Calculated properties

compound & space group & system & functional & remark & result & lab value \\
\hline
Ga$_{3}$AsP$_{2}$O$_{12}$ & C2 & +1.6% (001) biaxial strain & r2SCAN meta-GGA & doubtful & hole effective mass m$_{h}$* harmonically averaged over directions 3.872 mₑ & - \\
Pb$_{2}$ZrTiO$_{6}$ & P4/mmm & - & DFT (PBEsol) & - & hole effective mass m$_{h}$* harmonically averaged over directions 0.431 mₑ; VRH shear modulus G 89.32 GPa; aggregate Young's modulus Y (VRH) 229.7 GPa; elastic stiffness constant C$_{11}$ 297.8 GPa; elastic stiffness constant C$_{12}$ 136.9 GPa & PbZr0.5Ti0.5O3 (alloy): shear modulus 30 GPa (ceramic, sample possibly porous) \\
PbCdSe$_{2}$ & Cm & - & MS2 & doubtful & hole effective mass m$_{h}$* harmonically averaged over directions 0.365 mₑ & - \\
ordered AlP$_{0.2}$As$_{0.8}$ & R3m & -0.5% (0001) biaxial strain & revTPSS & - & hole effective mass m$_{h}$* harmonically averaged over directions 0.296 mₑ; strain energy 0.604 meV/atom; mean in-plane stress (negative in compression) -0.845 GPa & - \\